First-principles data

[r²SCAN+rVV10] (111) BaF₂, ligand transfer F* + Hacac → acac* + HF, which hands acac to a top Ba atom (originally bonded to 7 F), surface unit cell of 1.48 nm²: q_Bader(F, reacting atom) at the TS = -0.75 e, q_Bader(H, reacting atom) at the TS = 0.73 e, q_Bader(O, reacting atom) at the TS = -1.29 e
[r²SCAN+rVV10] fluorinated monoclinic ZrO2(-111), with 18.0 F per nm², ligand transfer F* + TiCl4 → Cl* + TiFCl3, which hands Cl to a top Zr atom (originally bonded to 5 F and 3 O; already with 2 Cl in place of as many F), 1.33 nm² cell (remark: other bonds change too; the saddle covers only part of the step; the starting surface has a lower form; the surface is metastable, as it has a lower form): q_Bader(F, reacting atom) at the TS = -0.77 e, q_Bader(Ti, reacting atom) at the TS = 2.12 e, q_Bader(Cl, reacting atom) at the TS = -0.61 e
[r²SCAN+rVV10] Mo(110) with 8.0 F per nm² on its terrace, etch step *MoF5 + *F → MoF6(g) (the Mo is an adatom, and takes F from the terrace), 1.12 nm² cell (remark: the saddle may be that of another motion): q_Bader(F, reacting atom) at the TS = -0.69 e
[r²SCAN+rVV10] amorphous ZrF4, ligand transfer F* + SiCl2(CH3)2 → Cl* + SiFCl(CH3)2, which hands Cl to a top Zr atom (originally bonded to 6 F), 1.39 nm² cell (remark: one site of one small amorphous model): q_Bader(F, reacting atom) at the TS = -0.82 e, q_Bader(Zr, reacting atom) at the TS = 2.85 e, q_Bader(Si, reacting atom) at the TS = 2.93 e, q_Bader(Cl, reacting atom) at the TS = -0.62 e
[r²SCAN+rVV10] amorphous HfOF2, ligand transfer F* + SiCl2(CH3)2 → Cl* + SiFCl(CH3)2, which hands Cl to a top Hf atom (originally bonded to 6 F), 1.39 nm² cell (remark: one site of one small amorphous model): q_Bader(F, reacting atom) at the TS = -0.82 e, q_Bader(Hf, reacting atom) at the TS = 2.87 e, q_Bader(Si, reacting atom) at the TS = 2.93 e, q_Bader(Cl, reacting atom) at the TS = -0.63 e